With ωB97M-V/SMD//B3LYP-D4, we obtain for the H3O⁺-assisted cleavage of the Si–N bond of Si(OH)3-NHSiH3 (a Si3N4 model cluster) by H3PO4 in water (3 further explicit waters, etchant at 1 mol/L, its parts already together, associative path) (remark: this method missed its lab check; ωB97M-V's Si-N barriers are far below those from measured etch rates) a Gibbs energy barrier at 25 °C (largest rise from the reactants or any minimum reached first) of 32.1 kJ/mol and a log10 of the Eyring rate per bond in s⁻¹ (25 °C, 1 mol/L of preassociated etchant) of 7.2.
Calculations on intact adsorbed hexafluoroacetylacetone (enol) on amorphous SiO2 with a surface Si-CH3 density of 4.1 nm⁻² (coverage 0.69 per nm²) with r²SCAN on r²SCAN+rVV10 geometries (remark: one small patch, and a learned potential made the glass; at best metastable, as a reacted form is lower) yield a shift of the vacuum level by the adsorbate (relative to the adsorbate-free surface) of 0.07 eV.
With transition-state theory on ωB97M-V//r²SCAN+rVV10, we obtain for the reaction Ru(tmm)(CO)3 → Ru(tmm)(CO)2* + CO (Ru(tmm)(CO)3 = tricarbonyl(trimethylenemethane)ruthenium) on amorphous Si3N4 with 4.3 NH2 and 4.3 NH per nm² (1.16 nm² cell, gas at 10 Pa) (remark: not checked against measurements; its edge-sharing tetrahedra may be unusually reactive; one patch of a glass that a learned potential made; the slab has a lower form) a Arrhenius activation energy of desorption of the gaseous product (250 °C) of 0.13 eV and a log10 of the rate constant of desorption of the gaseous product in s⁻¹ (250 °C) of 13.0.
With harmonic transition-state theory on r²SCAN+rVV10//rev-vdW-DF2, we obtain for the reaction Ru(tmm)(CO)2* → Ru(CO)2* + tmm* on Al-terminated RuAl(100) (tmm: trimethylenemethane) (remark: the same calculation in rev-vdW-DF2 missed its lab check on barriers) a log10 of the backward rate constant in s⁻¹ (300 °C, per site at unit coverages) of 8.6.